Calculations on EtOH adsorbed on bare Ru(10-10) (coverage 1.09 per nm², intact) with r²SCAN+rVV10 (remark: this method missed its lab check) yield an adsorption energy, negative when adsorption is favourable of -1.24 eV. Calculations on CoH(PF3)4* on Co/Si-terminated CoSi(100) with Si* preadsorbed at 14.1 nm⁻² (1.56 nm² of surface per periodic cell) with rev-vdW-DF2 (remark: this method missed its lab check on clean surfaces) yield a surface binding energy of the adsorbate, Eb (negative if bound) of -0.65 eV and a shift in adsorption energy vs. the clean surface (positive if weaker) of 0.07 eV. Calculations on H2O2 on Rh(111) with 2.5 Me-amd nm⁻² preadsorbed (1.57 nm² cell, Me-amd: N,N'-dimethylacetamidinate) with optB88-vdW//rev-vdW-DF2 (remark: the same calculation in rev-vdW-DF2 missed its lab check on clean surfaces) yield a surface binding energy of the adsorbate, Eb (negative if bound) of -0.93 eV. Calculations on adsorbed TaCl5 on a bare monoclinic HfO2 (001) surface (non-dissociative adsorption, θ = 0.95 nm⁻²) with rev-vdW-DF2//r²SCAN+rVV10 (remark: not checked against measurements; the surface is metastable, as it has a lower form; at best metastable, as a reacted form is lower in r2SCAN+rVV10) yield an adsorption energy, negative when adsorption is favourable of -2.86 eV.